{"formula": "melt-quenched amorphous InGaZnO₄ (quench rate 3 K/ps)", "case": "O atom (neighbours Zn at 1.93 Å (which has 4 O), Zn at 1.95 Å (4 O), In at 2.09 Å (4 O); 2.31 Å from the defect) at an O vacancy (charge +1; the missing O was bonded to 1 In, 1 Ga and 2 Zn; nearest metals Zn at 1.9 Å, Ga at 2.0 Å, In at 2.5 Å, Zn at 2.9 Å and Ga at 3.7 Å)", "xc": "LAK on r2SCAN geometries", "remark": "a learned potential made the glass; this form is never the stable one in HSE06", "integrated s spin density within the atom's PAW sphere [electrons]": 0.004, "p-orbital spin population in the atom's PAW sphere [electrons]": 0.059}
{"formula": "amorphous oxide with a metal composition of In:Ga:Zn = 3:1:1", "case": "In atom (neighbours O at 2.10, 2.11, 2.21, 2.23 and 2.36 Å; nearest metal Ga at 3.10 Å; 1.71 Å from the defect) at an O vacancy (charge +1; the missing O was bonded to 2 In and 1 Ga; nearest metals In at 1.7 Å, Ga at 2.0 Å, In at 2.3 Å, In at 3.0 Å and In at 3.4 Å)", "xc": "DFT (r2SCAN)", "remark": "a learned potential made the glass; it may ionize in a larger cell; this form is never the stable one in HSE06", "integrated s spin density within the atom's PAW sphere [electrons]": 0.052, "p-orbital spin population in the atom's PAW sphere [electrons]": 0.038, "d contribution to the atomic spin moment inside the PAW sphere [electrons]": 0.006}
{"formula": "amorphous GaZnO_x (Ga/Zn = 1/1)", "case": "Ga atom (neighbours O at 1.82, 1.83, 1.92 and 1.92 Å; nearest metal Zn at 2.84 Å; 7.72 Å from the defect) at an O vacancy holding one H (charge 0; as H on metal; the missing O was bonded to 2 Ga and 2 Zn; nearest metals Zn at 1.9 Å, Zn at 2.0 Å, Ga at 2.4 Å, Ga at 2.4 Å and Zn at 3.1 Å)", "xc": "DFT (r2SCAN)", "remark": "a learned potential made the glass; this form is never the stable one in HSE06", "integrated s spin density within the atom's PAW sphere [electrons]": 0.003, "p-orbital spin population in the atom's PAW sphere [electrons]": 0.002, "d contribution to the atomic spin moment inside the PAW sphere [electrons]": 0.000}
{"formula": "amorphous Ga-Zn oxide (Ga:Zn = 5:1)", "case": "O atom (neighbours Ga at 1.88 Å (which has 4 O), Zn at 2.01 Å (4 O), Ga at 2.05 Å (6 O), Ga at 2.17 Å (4 O); 2.97 Å from the defect) at an O vacancy holding one H (charge 0; as H on metal; the missing O was bonded to 3 Ga and 1 Zn; nearest metals Ga at 1.6 Å, Ga at 1.9 Å, Ga at 2.3 Å, Zn at 2.7 Å and Ga at 3.4 Å)", "xc": "DFT (r2SCAN)", "remark": "a learned potential made the glass; this form is never the stable one in HSE06", "integrated s spin density within the atom's PAW sphere [electrons]": 0.004, "p-orbital spin population in the atom's PAW sphere [electrons]": 0.038}
{"formula": "amorphous In-Ga-Zn oxide (In:Ga:Zn = 1:1:2)", "case": "In atom (neighbours O at 2.06, 2.07, 2.10, 2.30 and 2.34 Å; nearest metal Ga at 3.08 Å; 5.64 Å from the defect) at an O vacancy (charge +1; the missing O was bonded to 1 In and 2 Zn; nearest metals Zn at 2.0 Å, Zn at 2.3 Å, In at 2.3 Å, Ga at 3.3 Å and Ga at 3.5 Å)", "xc": "DFT (r2SCAN)", "remark": "a learned potential made the glass; it may ionize in a larger cell; this form is never the stable one in HSE06", "integrated s spin density within the atom's PAW sphere [electrons]": 0.005, "p-orbital spin population in the atom's PAW sphere [electrons]": 0.001, "d contribution to the atomic spin moment inside the PAW sphere [electrons]": 0.000}
{"formula": "amorphous In-Ga-Zn oxide (In:Ga:Zn = 3:1:2)", "case": "In atom (neighbours O at 2.04, 2.13, 2.16, 2.26, 2.33 and 2.37 Å; nearest metal Zn at 3.03 Å; 3.87 Å from the defect) at interstitial H (charge 0; as H on metal; nearest metals Zn at 1.7 Å, Zn at 1.8 Å, Zn at 3.0 Å, In at 3.6 Å and In at 3.7 Å)", "xc": "HSE06 on r2SCAN geometries", "remark": "a learned potential made the glass; the structure isn't a minimum in HSE06; this form is never the stable one in HSE06", "integrated s spin density within the atom's PAW sphere [electrons]": -0.002, "p-orbital spin population in the atom's PAW sphere [electrons]": -0.002, "d contribution to the atomic spin moment inside the PAW sphere [electrons]": 0.000}
{"formula": "amorphous Ga₂O₃", "case": "Ga atom (neighbours O at 1.80, 1.81, 1.85 and 1.85 Å; nearest metal Ga at 3.02 Å; 4.53 Å from the defect) at an O vacancy (charge +1; the missing O was bonded to 3 Ga; nearest metals Ga at 1.7 Å, Ga at 1.9 Å, Ga at 2.4 Å, Ga at 3.3 Å and Ga at 3.6 Å)", "xc": "HSE06 on r2SCAN geometries", "remark": "a learned potential made the glass; this form is never the stable one in HSE06", "integrated s spin density within the atom's PAW sphere [electrons]": 0.004, "p-orbital spin population in the atom's PAW sphere [electrons]": 0.004, "d contribution to the atomic spin moment inside the PAW sphere [electrons]": 0.001}
{"formula": "amorphous Ga-Zn oxide (Ga:Zn = 1:5)", "case": "Zn atom (neighbours O at 1.91, 1.94, 1.96 and 2.04 Å; nearest metal Zn at 3.13 Å; 2.82 Å from the defect) at an O vacancy holding two H (charge +1; as two H on metals; the missing O was bonded to 2 Ga and 1 Zn; nearest metals Ga at 1.7 Å, Zn at 1.8 Å, Ga at 2.9 Å, Zn at 3.5 Å and Zn at 3.5 Å)", "xc": "HSE06 on r2SCAN geometries", "remark": "a learned potential made the glass; this form is never the stable one in HSE06", "integrated s spin density within the atom's PAW sphere [electrons]": -0.001, "p-orbital spin population in the atom's PAW sphere [electrons]": -0.001, "d contribution to the atomic spin moment inside the PAW sphere [electrons]": 0.000}
{"formula": "amorphous oxide with a metal composition of In:Ga:Zn = 1:3:2", "case": "O atom (neighbours Ga at 1.92 Å (which has 4 O), Zn at 2.00 Å (4 O), In at 2.17 Å (4 O), Zn at 2.19 Å (4 O); 3.05 Å from the defect) at an O vacancy (charge +1; the missing O was bonded to 2 In and 1 Ga; nearest metals In at 1.6 Å, In at 2.3 Å, Ga at 2.8 Å, Zn at 3.3 Å and Ga at 3.4 Å)", "xc": "LAK on r2SCAN geometries", "remark": "a learned potential made the glass; this form is never the stable one in HSE06", "integrated s spin density within the atom's PAW sphere [electrons]": 0.004, "p-orbital spin population in the atom's PAW sphere [electrons]": 0.033}
{"formula": "amorphous oxide with a metal composition of In:Ga:Zn = 2:3:1", "case": "O atom (neighbours Ga at 1.88 Å (which has 4 O), Ga at 2.09 Å (3 O), Zn at 2.12 Å (5 O), In at 2.16 Å (4 O); 2.49 Å from the defect) at an O vacancy (charge +1; the missing O was bonded to 1 In and 2 Ga; nearest metals Ga at 1.7 Å, In at 2.1 Å, Ga at 2.3 Å, Ga at 3.2 Å and Ga at 3.7 Å)", "xc": "LAK on r2SCAN geometries", "remark": "a learned potential made the glass; this form is never the stable one in HSE06", "integrated s spin density within the atom's PAW sphere [electrons]": 0.007, "p-orbital spin population in the atom's PAW sphere [electrons]": 0.042}
{"formula": "amorphous oxide with a metal composition of In:Ga:Zn = 3:2:1", "case": "O atom (neighbours Ga at 1.85 Å (which has 4 O), Ga at 1.90 Å (3 O), Zn at 1.91 Å (3 O); 2.63 Å from the defect) at an O vacancy holding one H (charge 0; as H on metal; the missing O was bonded to 1 Ga and 3 Zn; nearest metals Zn at 1.7 Å, Ga at 1.8 Å, Zn at 2.0 Å, In at 3.2 Å and Ga at 3.5 Å)", "xc": "HSE06 on r2SCAN geometries", "remark": "a learned potential made the glass; this form is never the stable one in HSE06", "integrated s spin density within the atom's PAW sphere [electrons]": 0.005, "p-orbital spin population in the atom's PAW sphere [electrons]": 0.057}
{"formula": "amorphous oxide with a metal composition of In:Ga:Zn = 2:1:1", "case": "In atom (neighbours O at 2.05, 2.07, 2.10, 2.10 and 2.34 Å; nearest metal Ga at 3.12 Å; 5.44 Å from the defect) at an O vacancy (charge +1; the missing O was bonded to 3 In and 1 Zn; nearest metals Zn at 1.9 Å, In at 2.0 Å, In at 2.4 Å, In at 2.7 Å and Zn at 3.5 Å)", "xc": "HSE06 on r2SCAN geometries", "remark": "a learned potential made the glass; this form is never the stable one in HSE06", "integrated s spin density within the atom's PAW sphere [electrons]": 0.002, "p-orbital spin population in the atom's PAW sphere [electrons]": 0.001, "d contribution to the atomic spin moment inside the PAW sphere [electrons]": 0.000}
{"formula": "amorphous In-Ga-Zn oxide (In:Ga:Zn = 5:1:6)", "case": "Zn atom (neighbours O at 1.90, 1.92 and 1.94 Å; nearest metal Ga at 2.69 Å; 5.12 Å from the defect) at an O vacancy holding one H (charge 0; as H on metal; the missing O was bonded to 3 In and 1 Ga; nearest metals In at 2.2 Å, Ga at 2.5 Å, In at 2.7 Å, In at 2.9 Å and Zn at 3.4 Å)", "xc": "LAK on r2SCAN geometries", "remark": "a learned potential made the glass; it may ionize in a larger cell; this form is never the stable one in HSE06", "integrated s spin density within the atom's PAW sphere [electrons]": 0.032, "p-orbital spin population in the atom's PAW sphere [electrons]": 0.051, "d contribution to the atomic spin moment inside the PAW sphere [electrons]": 0.017}